Calculated properties

triclinic Ce1 Hf7 O16 [#1], neutral vacant Hf site, 1a position, fractional coordinates 0.54, 0.52, 0.45, hafnium-rich environment by r2SCAN => formation energy 14.75 eV
TaI2Cl3 [P-1], I on Cl's site, site 2i at 0.1 0.78 0.61, in equilibrium with the phases into which the crystal would decompose by r2SCAN+rVV10 with HSE06 band edges => defect formation enthalpy with the Fermi energy at midgap 0.02 eV
orthorhombic Bi2 S1 Se2 [#62], substitutional Pb impurity at the Bi site, 4c site (0.01, 0.25, 0.17) by HSE06 => (3+/+) defect level above the top of the valence band 0.25 eV, (3+/+) defect level below the bottom of the conduction band 1.28 eV, (+/-) defect level above the top of the valence band 0.42 eV, (+/-) defect level below the bottom of the conduction band 1.12 eV
Be2Sn2As3P [C2], interstitial H, in the growth that favours it most by r2SCAN with HSE06 band edges => formation energy at the VBM for charge state +1 1.16 eV, formation energy at the VBM for charge state 0 2.31 eV, formation energy at the VBM for charge state -1 2.90 eV
sapphire (Al2O3), substitutional B impurity at the Al site by r2SCAN with HSE06 band edges => E_ZPL (electron capture, initial charge +1) 6.22 eV, structural relaxation energy after a defect of charge +1 captures an electron 1.40 eV, average phonon energy for electron capture in charge state +1 79 meV, Huang–Rhys factor (lower bound) for electron capture in the +1 charge state 17.7, classical barrier for electron capture by multiphonon emission at a center of charge +1 4.15 eV, peak emission energy Eem for electron capture at charge +1 (if radiative) 4.82 eV
trigonal Ni3 Sr2 [#164] by r2SCAN+rVV10 => ΔHf -0.02 eV per atom
α-quartz SiO2 [#154], complex formed by a substitutional C impurity at the O site and a vacant O site by r2SCAN (remark: C_O–v_O(-2) has rearranged away from the named sites) => Eb (energy cost of separating the pair) for C_O^{2-} + Vac_O^{0} ⇌ (C_O-Vac_O)^{2-} 1.16 eV
rhombohedral Mg1 N2 Zr1 [#166], vacant N site, at the chemical potential limit most favorable to the defect by r2SCAN with HSE06 band edges (remark: further charges may be stable) => formation energy at the VBM for charge state +3 -3.14 eV, formation energy at the VBM for charge state +2 -2.26 eV, formation energy at the VBM for charge state +1 -0.64 eV, formation energy at the VBM for charge state 0 1.40 eV
monoclinic Pt1 Se4 Te1 [#12] by r2SCAN+rVV10 => total DOS at the Fermi energy calculated with SOC 0.09 per eV per atom
CoPt2S4 [Imma], neutral Pt vacancy, site 4e at 0 0.25 0.63, Pt-rich by r2SCAN => unrelaxed E_form 0.67 eV, change in total magnetic moment 0.0 Bohr magnetons
V2Si [Pnma], (101) surface, ending in Si over V by r2SCAN => γ_surf 2.38 J/m2
tetragonal Ag4 Sc3 [#139], (101)-oriented surface, terminated by half a layer of Sc, with Ag and Sc beneath by r2SCAN => γ_surf 1.47 J/m2
rhombohedral Ba1 F6 Sn1 [#148], vacant F site, at the chemical potential limit most favorable to the defect by r2SCAN with HSE06 band edges => formation energy at the VBM for charge state +1 -3.84 eV, formation energy at the VBM for charge state 0 1.46 eV, formation energy at the VBM for charge state -1 7.17 eV
tetragonal Hf1 Ni4 Sb4 Ti2 [#121], (001)-oriented surface, terminated by half a layer of Ni, with Sb beneath by r2SCAN => WF 4.01 eV
brannerite-type ZnV2O6, vanadium-on-Zn antisite by r2SCAN with HSE06 band edges => luminescence band width at 300 K for capture of a hole by the defect with charge +1 0.51 eV
trigonal As1 Se1 [#164], (0001)-oriented surface, Se-terminated, with As, Se, As, Se and As beneath by r2SCAN+rVV10 => WF 4.69 eV
monoclinic Cs3 Dy1 S6 Tb2 [#12], substitutional Ba impurity at the Cs site, 4g site at (0, 0.33, 0) by HSE06 (remark: 4f levels left out) => (+/0) defect level above the top of the valence band 2.95 eV, (+/0) defect level below the bottom of the conduction band 0.05 eV
trigonal Ca1 S16 Ti8 [#164] by r2SCAN+rVV10 => relaxation strain of the exfoliated layer 0.0 %, stacking period per layer in the parent crystal 12.52 Å, closest atomic contact between neighboring layers 3.50 Å
monoclinic K2 O5 Si2 [#9] by r2SCAN with HSE06 band edges (remark: only lower bounds) => p-type doping limit above the VBM 1.66 eV, n-type Fermi-level limit below the conduction band edge 0.95 eV
orthorhombic Si2N2O, Cl interstitial migration, singly positive by RPA+ on HSE06's orbitals (remark: this method missed its lab check) => ΔEm ([0 0 1] direction) 0.84 eV
orthorhombic As1 O5 Sb1 [#19], neutral vacant Sb site, antimony-rich environment by r2SCAN => unrelaxed E_form 14.52 eV, change in total magnetic moment 1 Bohr magnetons
orthorhombic Cr1 Ir1 O8 Sc2 [#65], (001)-oriented surface, terminated by half a layer of CrO2, with ScO2 beneath by r2SCAN => vertical relaxation of surface chromium (negative towards the centre of the slab) -0.41 Å, vertical relaxation of surface oxygen (negative towards the centre of the slab) 0.22 Å
tetragonal Al3 Cu2 Ga1 [#115], (001)-oriented surface, terminated by half a layer of Cu, with GaAl beneath by r2SCAN => WF 4.31 eV
Ag4InP10 [R3m], (10-11) surface, ending in AgP3 over 3 P by r2SCAN => WF 5.50 eV
bixbyite In2O3 [Ia-3], F on O's site next to Sn on In's site by HSE06 (remark: shallow levels aren't counted) => only stable charge state 2 e
monoclinic Mg1 O6 P2 [#15], substitutional N impurity at the O site, at (0.08, 0.11, 0.15), Wyckoff 8f by r2SCAN with HSE06 band edges (remark: further charges may be stable) => E_ZPL (electron capture, initial charge 0) 5.25 eV, structural relaxation energy after a defect of charge 0 captures an electron 1.40 eV, average phonon energy for electron capture in charge state 0 98 meV, Huang–Rhys factor (lower bound) for electron capture in the 0 charge state 14.3, classical barrier for electron capture by multiphonon emission at a center of charge 0 2.64 eV, peak emission energy Eem for electron capture at charge 0 (if radiative) 3.85 eV
cubic BN, complex formed by a substitutional S impurity at the N site and a substitutional S impurity at the N site by r2SCAN => Eb (energy cost of separating the pair) for S_N^{+} + S_N^{+} ⇌ (S_N-S_N)^{2+} -0.71 eV
Ga4TiO8 [C2/m], (20-1) surface, ending in O over Ga, from the bulk band edges by HSE06 => conduction band minimum below the vacuum level 5.63 eV
orthorhombic Ag1 P1 S4 Zn1 [#33], vacant S site, Wyckoff position 4a (0.17, 0.95, 0.85) by r2SCAN with HSE06 band edges (remark: further charges may be stable) => (2+/+) defect level above the top of the valence band 0.59 eV, (2+/+) defect level below the bottom of the conduction band 2.80 eV, (+/0) defect level above the top of the valence band 0.84 eV, (+/0) defect level below the bottom of the conduction band 2.56 eV
orthorhombic Ba3 C1 F7 O3 Sc1 [#63], neutral vacant C site, carbon-rich environment by r2SCAN => change in total magnetic moment 0.0 Bohr magnetons
monoclinic Ag1 Cr1 P2 S6 [#13] by HSE06 => computed electronic band gap of a single layer 2.47 eV
triclinic P1 S2 Sc1 Se2 [#2], (011)-oriented surface, Se-terminated, with S, P and Sc beneath by r2SCAN+rVV10 => vertical relaxation of surface selenium (negative towards the centre of the slab) -0.44 Å